{"formula": "junction between GaP0.5As0.5 and In0.125Al0.125Ga0.75P on AlP(001)", "xc": "HSE06 + spin-orbit coupling", "conduction-band offset (In0.125Al0.125Ga0.75P minus GaP0.5As0.5) [eV]": -0.094, "valence-band offset (GaP0.5As0.5 minus In0.125Al0.125Ga0.75P) [eV]": 0.383, "calculated Eg(GaAs0.5P0.5) [eV]": 1.873, "calculated Eg(In0.125Al0.125Ga0.75P) [eV]": 2.162}
{"formula": "junction between Ga0.875Al0.125As and GaSb0.0625As0.9375 on GaSb0.0625As0.9375(001)", "xc": "HSE06 + spin-orbit coupling", "conduction-band offset (GaSb0.0625As0.9375 minus Ga0.875Al0.125As) [eV]": -0.120, "valence-band offset (Ga0.875Al0.125As minus GaSb0.0625As0.9375) [eV]": -0.147, "calculated Eg(Al0.125Ga0.875As) [eV]": 1.374, "calculated Eg(GaAs0.9375Sb0.0625) [eV]": 1.107}
{"formula": "junction between Ge0.96875Si0.03125 and Ge0.59375Si0.40625 on Si(001)", "xc": "HSE06 + spin-orbit coupling", "conduction-band offset (Ge0.59375Si0.40625 minus Ge0.96875Si0.03125) [eV]": -0.164, "valence-band offset (Ge0.96875Si0.03125 minus Ge0.59375Si0.40625) [eV]": 0.394, "calculated Eg(Si0.03125Ge0.96875) [eV]": 0.483, "calculated Eg(Si0.40625Ge0.59375) [eV]": 0.713}
{"formula": "AlSb/In0.3125Ga0.6875Sb on GaSb(001)", "xc": "HSE06 + spin-orbit coupling", "conduction-band offset (In0.3125Ga0.6875Sb minus AlSb) [eV]": -0.557, "valence-band offset (AlSb minus In0.3125Ga0.6875Sb) [eV]": -0.548, "calculated Eg(AlSb) [eV]": 1.456, "calculated Eg(In0.3125Ga0.6875Sb) [eV]": 0.351}
{"formula": "junction between In0.125Ga0.875As0.25Sb0.75 and GaSb on GaSb(001)", "xc": "HSE06 + spin-orbit coupling", "conduction-band offset (GaSb minus In0.125Ga0.875As0.25Sb0.75) [eV]": 0.336, "valence-band offset (In0.125Ga0.875As0.25Sb0.75 minus GaSb) [eV]": -0.046, "calculated Eg(In0.125Ga0.875As0.25Sb0.75) [eV]": 0.299, "calculated Eg(GaSb) [eV]": 0.589}
{"formula": "junction between In0.375Ga0.625As0.5625P0.4375 and GaAs on GaAs(001)", "xc": "HSE06 + spin-orbit coupling", "conduction-band offset (GaAs minus In0.375Ga0.625As0.5625P0.4375) [eV]": 0.076, "valence-band offset (In0.375Ga0.625As0.5625P0.4375 minus GaAs) [eV]": -0.092, "calculated Eg(In0.375Ga0.625As0.5625P0.4375) [eV]": 1.321, "calculated Eg(GaAs) [eV]": 1.304}
{"formula": "junction between GaSb and Ga0.875Al0.125Sb on AlSb(001)", "xc": "HSE06 + spin-orbit coupling", "conduction-band offset (Ga0.875Al0.125Sb minus GaSb) [eV]": 0.076, "valence-band offset (GaSb minus Ga0.875Al0.125Sb) [eV]": 0.064, "calculated Eg(GaSb) [eV]": 0.466, "calculated Eg(Al0.125Ga0.875Sb) [eV]": 0.606}
{"formula": "junction between Ga0.25Al0.75As and Al0.3125Ga0.6875As0.9375P0.0625 on GaAs(001)", "xc": "HSE06 + spin-orbit coupling", "conduction-band offset (Al0.3125Ga0.6875As0.9375P0.0625 minus Ga0.25Al0.75As) [eV]": 0.040, "valence-band offset (Ga0.25Al0.75As minus Al0.3125Ga0.6875As0.9375P0.0625) [eV]": -0.229, "calculated Eg(Al0.75Ga0.25As) [eV]": 1.961, "calculated Eg(Al0.3125Ga0.6875As0.9375P0.0625) [eV]": 1.772}
{"formula": "junction between ZnTe0.0625Se0.9375 and Hg0.1875Zn0.8125S0.75Te0.25 on GaAs(110)", "xc": "HSE06 + spin-orbit coupling", "conduction-band offset (Hg0.1875Zn0.8125S0.75Te0.25 minus ZnTe0.0625Se0.9375) [eV]": -0.366, "valence-band offset (ZnTe0.0625Se0.9375 minus Hg0.1875Zn0.8125S0.75Te0.25) [eV]": -0.110, "calculated Eg(ZnSe0.9375Te0.0625) [eV]": 2.186, "calculated Eg(Hg0.1875Zn0.8125S0.75Te0.25) [eV]": 1.710}
{"formula": "In0.375Al0.625As0.375P0.625/GaAs on AlAs(001)", "xc": "HSE06 + spin-orbit coupling", "conduction-band offset (GaAs minus In0.375Al0.625As0.375P0.625) [eV]": -0.193, "valence-band offset (In0.375Al0.625As0.375P0.625 minus GaAs) [eV]": -0.590, "calculated Eg(In0.375Al0.625As0.375P0.625) [eV]": 2.054, "calculated Eg(GaAs) [eV]": 1.271}
{"formula": "AlN/In0.25Ga0.75N on GaN(0001)", "xc": "HSE06 + spin-orbit coupling", "conduction-band offset (In0.25Ga0.75N minus AlN) [eV]": -2.021, "calculated Eg(AlN) [eV]": 5.080, "calculated Eg(In0.25Ga0.75N) [eV]": 2.295}
{"formula": "junction between CdS and CdS0.8125Se0.0625Te0.125 on InP(001)", "xc": "HSE06 + spin-orbit coupling", "conduction-band offset (CdS0.8125Se0.0625Te0.125 minus CdS) [eV]": -0.008, "valence-band offset (CdS minus CdS0.8125Se0.0625Te0.125) [eV]": -0.476, "calculated Eg(CdS) [eV]": 2.092, "calculated Eg(CdS0.8125Se0.0625Te0.125) [eV]": 1.607}
{"formula": "In0.125Al0.875P/Al0.1875Ga0.8125P on GaP(001)", "xc": "HSE06 + spin-orbit coupling", "conduction-band offset (Al0.1875Ga0.8125P minus In0.125Al0.875P) [eV]": 0.437, "valence-band offset (In0.125Al0.875P minus Al0.1875Ga0.8125P) [eV]": -0.297, "calculated Eg(In0.125Al0.875P) [eV]": 2.093, "calculated Eg(Al0.1875Ga0.8125P) [eV]": 2.233}
{"formula": "InAs/In0.8125Al0.1875As on In0.8125Al0.1875As(001)", "xc": "HSE06 + spin-orbit coupling", "conduction-band offset (In0.8125Al0.1875As minus InAs) [eV]": 0.251, "valence-band offset (InAs minus In0.8125Al0.1875As) [eV]": 0.153, "calculated Eg(InAs) [eV]": 0.313, "calculated Eg(In0.8125Al0.1875As) [eV]": 0.717}
{"formula": "junction between Sr0.5Pb0.5Zr0.25Sn0.75O3 and Pb0.5Sr0.5ZrO3 on Pb0.5Sr0.5ZrO3(001)", "xc": "a dielectric-dependent hybrid + spin-orbit coupling", "remark": "this method failed a lab check: barrier for electrons", "conduction-band offset (Pb0.5Sr0.5ZrO3 minus Sr0.5Pb0.5Zr0.25Sn0.75O3) [eV]": 0.391}
{"formula": "junction between Si0.4375Ge0.53125Sn0.03125 and Ge on Si0.25Ge0.75(001)", "xc": "HSE06 + spin-orbit coupling", "conduction-band offset (Ge minus Si0.4375Ge0.53125Sn0.03125) [eV]": 0.172, "valence-band offset (Si0.4375Ge0.53125Sn0.03125 minus Ge) [eV]": -0.355, "calculated Eg(Si0.4375Ge0.53125Sn0.03125) [eV]": 0.886, "calculated Eg(Ge) [eV]": 0.704}